Calculated properties

hydroxylated anatase TiO₂(001) with 4.7×10¹⁴ cm⁻² terminal OH groups, reaction O-H* + AlMe2(OiPr) → O-AlMe(OiPr)* + CH4 (first ligand exchange), 1.28 nm² surface cell by r2SCAN+rVV10 (remark: this method missed its lab check on barriers; a barrierless path may exist) -> activation barrier (from the adsorbed state) 0.73 eV, transition-state energy (relative to the separated reactants) -1.61 eV, reverse barrier (from the adsorbed products) 1.63 eV
splitting of surface-bound CH₃CH(CH₃)OH into surface-bound CH₃C(CH₃)OH and one H adatom on Mo(110) with C6H5C2H5 preadsorbed at an areal density of 1.7 nm⁻², 1.75 nm² cell, PhEt: ethylbenzene by RPBE//rev-vdW-DF2 (remark: the search may have missed a lower arrangement of the layer; the clean surface's cell may differ in width) -> energy of the transition state less that on the clean surface, both relative to the gas 0.58 eV
SiO₂(101) (α-cristobalite, single SiOH: 4.9 nm⁻²), N atom (in CH6AlN2; bonded to 2 H and N, and to Si of the surface) of the adsorbed product of the step O-AlMe2* + N2H4 → O-AlMe(NHNH2)* + CH4 (earlier: AlMe3 monomer binds at O-H and loses Me as CH4), coverage = 0.61/nm2 by r2SCAN+rVV10 (remark: the product may have lower forms) -> bond length N-H 1.02 Å, bond length N-N 1.45 Å, bond length N-Si (to the surface) 2.07 Å, height above the adsorbate-free surface's top heavy atom 0.5 Å
atomic H adsorbed on Si-terminated MnP-type RhSi(011) (axes b < a < c) precovered with 4.4 CH2CHCH2 per nm², surface cell area 1.58 nm² by rev-vdW-DF2 -> net Bader charge on the adsorbate -0.10 e, work function change on adsorption -0.01 eV, highest harmonic wavenumber of the adsorbate 1917 cm-1
P42/nmc-phase Hf₀.₅Zr₀.₅O₂ whose cation sites are 3.12% Ba and whose O sites are 1.56% vacant, the vacancies compensating the dopant, in-plane lattice fixed to the polar phase's (001) plane at +2% biaxial strain, most stable orientation of this phase, one Zr₁₆Hf₁₅BaO₆₃ special quasirandom structure by HSE06 on r2SCAN+rVV10 geometries (remark: the same calculation in r2SCAN+rVV10 missed its lab check; the tetragonal cell is distorted, and is tetragonal only on average) -> energy relative to the polar Pca21 film 47.4 meV per formula unit
baddeleyite-type hafnia, (S_O–Cuᵢ) defect complex, lowest formation energy configuration for each q by r2SCAN (remark: not checked against measurements) -> relaxation volume (charge +1, Fermi level at the valence band top) 7.1 Å³, relaxation volume (charge +1, Fermi level at the conduction band bottom) 8.0 Å³, slope of the formation energy with tensile biaxial strain in the (001) plane (charge +1, Fermi level at the valence band top) -351 meV/%, slope of the formation energy with tensile strain under uniaxial stress along [100] (charge +1, Fermi level at the valence band top) -2 meV/%
reaction Rh(EtCp)(cod)* → Rh(cod)* + (EtCp)* on Rh(211) precovered with 1.1 (EtCp) per nm², 1.78 nm² cell, cod: 1,5-cyclooctadiene by rev-vdW-DF2 (remark: this method missed its lab check on clean surfaces' barriers) -> energy of the transition state relative to the gas-phase reactant -2.46 eV
clean α-Al₂O₃(0001) slab, F atom (bonded to Si) of intact adsorbed SiF2, coverage = 0.73/nm2 by r2SCAN ΔSCF on r2SCAN+rVV10 geometries (remark: its lab check passed, but had no case like this; partly dissociated, with a bond stretched by over 18%; at best metastable, as a reacted form is lower) -> core-level F 1s binding energy (from the vacuum level of the adsorbate-free surface, calibrated to one measured line) 690.87 eV
bare (110) face of InP, surface In atom (bonded to 3 P, and to Si of the adsorbate; 0.2 Å below the adsorbate-free surface's top heavy atom) beside the adsorbed product of the step Si2Cl6 → SiCl3* + SiCl3* (SiCl3 = trichlorosilyl), coverage = 0.68/nm2 by r2SCAN ΔSCF on r2SCAN+rVV10 geometries (remark: its lab check passed, but had no case like this; the product may have lower forms) -> core-level In 3d5/2 binding-energy shift (relative to the substrate's own line) 0.08 eV, initial-state part of the In 3d5/2 shift (relative to the substrate's own line) -0.05 eV, final-state (screening) part of the In 3d5/2 shift (relative to the substrate's own line) 0.13 eV
gallium nitride (GaN), (Mn_Ga–Fᵢ) defect complex, lowest formation energy configuration for each q by DD-r2SCAN (remark: not checked against measurements) -> relaxation volume (charge 0) 7.0 Å³, slope of the formation energy with tensile biaxial strain in the (001) plane (charge 0) -89 meV/%, slope of the formation energy with tensile strain under uniaxial stress along [100] (charge 0, minimum over orientations) -40 meV/%, slope of the formation energy with tensile strain under uniaxial stress along [100] (charge 0, maximum over orientations) -11 meV/%
an O vacancy near the interface of Al2O3/SiO2 on Si(001), 1.4 Å into the amorphous SiO2 from interface 4, the lower (001) face of Si against SiO2, at a site bonded to 2 Si by HSE06 (remark: one site in one model; includes a wider rearrangement of the stack; this method missed its lab check) -> effective correlation energy U (charge +1) -0.79 eV
HZO (HfZrO₄) (Pc), (C_O–La_Zr) defect complex, polar orthorhombic, layer-by-layer Hf/Zr ordering on (001), defect charge -1, O site (nearest neighbors: 2 Hf at 2.13–2.25 Å, 2 Zr at 2.13–2.26 Å) by r2SCAN -> Bader charge of Hf (one atom 4.9 Å from the defect's centre) 2.65 e
SiH(NMe2)3 adsorbed on hydroxylated β-Ga2O3(010), with 5.8 terminal OH and 5.8 bridging OH per nm², coverage 0.73 × 10¹⁴ cm⁻², molecular state by r2SCAN+rVV10 -> shortest hydrogen bond (O-H···N, from the surface's H to the acceptor) 1.80 Å, largest change in Si-N bond length on adsorption 0.026 Å, largest change in C-N bond length on adsorption 0.013 Å
product complex of the gas-phase protolysis Rh(CH2CHCHCH2)Cp + HBr → Rh(CH2CHCHCH2)Br + CpH, calculated as a singlet by PBE0-D3(BJ)//ωB97X-D3(BJ) (remark: not checked against measurements) -> enthalpy at 298 K relative to the separated reactants -36.0 kJ/mol
P_ad on Ti₅Si₃(0001) (mixed Si/Ti termination), phosphorus coverage of 2.1 nm⁻², most stable position by BEEF-vdW on rescaled rev-vdW-DF2 geometries (remark: the same calculation in rev-vdW-DF2 missed its lab check on pure metals) -> adsorption energy (P taken from gaseous PH3 minus 3/2 H2, negative if exothermic) -1.90 eV
amorphous In-Zn oxide (In:Zn = 1:3), O atom (bonded to 3 In and 1 Zn; 3.24 Å from the defect) at an O vacancy (charge +2; the missing O was bonded to 1 In and 3 Zn; nearest metals Zn at 2.2 Å, Zn at 2.4 Å, Zn at 2.4 Å, In at 2.6 Å and Zn at 3.1 Å) by LAK on r2SCAN geometries (remark: such values missed their lab check; a learned potential made the glass) -> quadrupole coupling C_Q of ¹⁷O -1.95 MHz
gas-phase oxidative addition Pt(CH3)2(cod) + HBr → PtH(CH3)2(cod)Br, cod: 1,5-cyclooctadiene by ωB97X-D3(BJ) (remark: the path may end in a higher isomer of the product) -> Hirshfeld charge on the Pt in the product 0.46 e
dissociation of adsorbed CH₃CHCH into CH₂CHCH* and H* on Al-terminated Ni₂Al₃(101̄1) by RPBE//rev-vdW-DF2 -> activation barrier from the adsorbed reactant 1.17 eV
bilayer of a-HfO₂ on top of a-InGaZn₄O₇, In atom (bonded to 1 H at 1.80 Å and 4 O at 2.11 to 2.17 Å; bonded to the added H; 1.8 Å into the amorphous InGaZn4O7 from the interface) at an O vacancy with added 2 H (charge +2; 1.4 Å into the amorphous InGaZn4O7 from the interface) in a stack by HSE06 ΔSCF (remark: atoms' shifts narrowly missed their lab check; one small model of the interface; includes a wider rearrangement of the stack; atoms move off their sites) -> core-level In 3d binding-energy shift (relative to the mean line inside the amorphous InGaZn4O7 without the defect) -0.24 eV
amorphous InGaZnO4, O atom (neighbours Ga at 1.83 Å (which has 4 O), Zn at 2.01 Å (4 O), In at 2.11 Å (4 O); 2.61 Å from the defect) at an O vacancy holding one H (charge -1; as H on metal; the missing O was bonded to 1 In, 1 Ga and 1 Zn; nearest metals Ga at 1.7 Å, Zn at 1.7 Å, In at 2.4 Å, Ga at 2.6 Å and In at 2.9 Å) by LAK on r2SCAN geometries (remark: such values missed their lab check; a learned potential made the glass; it may ionize in a larger cell; metals trap two of the electrons, and in HSE06 such forms are almost never as stable as charge +1) -> quadrupole coupling C_Q of ¹⁷O 4.56 MHz, field-gradient asymmetry η 0.37
lithium fluoride (LiF) (Fm3̄m), cleavage fracture on (110) planes, interlayer spacing 1.41 Å at the cut, mixed Li/F termination on both faces by r2SCAN -> traction (at a rigid opening of 0.55 Å) 15.3 GPa
thermal Ru ALD on Ru(101̄1) using a Ru(EtCp)2/O₂/H₂ pulse sequence, doses: 10 Pa for 2 s then 100 Pa for 10 s then 100 Pa for 10 s, with 5 s purges by a mean-field microkinetic model on optB88-vdW//rev-vdW-DF2 (worse than guessing on published processes) (remark: this model missed its lab check; the model has no sink for the precursor's carbon, so any that stays limits growth; saturation is unsure, as dense layers rebuild the surface) -> lowest temperature of the ALD window (scanned from 50 to 400 °C) 200 °C
amorphous Si2N2O with 1.7 NH2, 3.4 OH and 3.4 NH per nm², O atom (in CO; bonded to C; accepting an H bond from N) of reacted CO (turned into CH2NO (with NH2 from the slab, on Si)), coverage 0.85 per nm² by r2SCAN on r2SCAN+rVV10 geometries (remark: one small patch, and a learned potential made the glass; the surface is metastable, as it has a lower form; other products may be lower) -> Bader charge of O (ground state) -1.20 e, Bader charge of O (with the core hole, counting its charge) -0.68 e, adsorbate's gain of Bader electrons with the core hole (which overstates the charge transfer) 0.43
the reaction SiHCl3* → SiHCl2* + Cl* on Co/Si-terminated CoSi(100) precovered with 3.4 CH2CHCH2 per nm², 1.17 nm² cell by optB88-vdW//rev-vdW-DF2 (remark: not checked against measurements; the layer rearranges into a higher form than its reference, and a lower one may exist) -> reaction energy (each species adsorbed separately) -0.34 eV